First-principles data

At the PBEsol level, tetragonal FeGe₂MnZr (I4̄m2) ((110)-plane biaxial strain: +3%, cell clamped out of plane) shows a ⟨dNN⟩ of 2.507 angstrom, a shortest bond length from Fe to its first coordination sphere of 2.402 angstrom and a longest Fe bond length in the first coordination shell of 2.727 angstrom. According to r2SCAN, kagome iron germanide (+3% [0001] uniaxial strain, lateral dimensions fixed) has a ⟨dNN⟩ of 2.516 angstrom, a shortest bond length from Fe to its first coordination sphere of 2.494 angstrom and a longest Fe bond length in the first coordination shell of 2.560 angstrom. At the r2SCAN level, SnPb3 (Pmmn) (on the lattice of GePb3) shows a ⟨dNN⟩ of 2.846 angstrom and an average Sn-site bond length (4 nearest neighbors) of 2.849 angstrom. At the r2SCAN level, rhombohedral Mg₄PbSSe₄ (R3m) (fixed PbCd₄SSe₄ cell) shows a ⟨dNN⟩ of 2.837 angstrom and an average Mg-site bond length (6 nearest neighbors) of 2.815 angstrom. At the HSE06+D3 level, rhombohedral Cl₃Si (R3̄) ((0001)-plane biaxial strain: -2.4%, cell clamped out of plane) shows a ⟨dNN⟩ of 2.026 angstrom, a shortest bond length from Cl to its first coordination sphere of 2.026 angstrom and a longest Cl bond length in the first coordination shell of 2.026 angstrom. According to r2SCAN, tetragonal Hf₄PdPt (P4/mmm) ((001)-plane biaxial strain: +1.5%, cell clamped out of plane) has a ⟨dNN⟩ of 2.893 angstrom, a shortest bond length from Hf to its first coordination sphere of 2.883 angstrom and a longest Hf bond length in the first coordination shell of 3.670 angstrom. At the r2SCAN level, rhombohedral Co₄Ga₂MnV (R3̄m) ((0001)-plane biaxial strain: +3%, cell clamped out of plane) (remark: doubtful) shows a ⟨dNN⟩ of 2.445 angstrom, a shortest bond length from V to its first coordination sphere of 2.386 angstrom and a longest V bond length in the first coordination shell of 2.555 angstrom. At the r2SCAN level, orthorhombic niobium nitride (Cmcm) (fixed MoN cell) shows a ⟨dNN⟩ of 2.177 angstrom and an average Nb-site bond length (6 nearest neighbors) of 2.178 angstrom.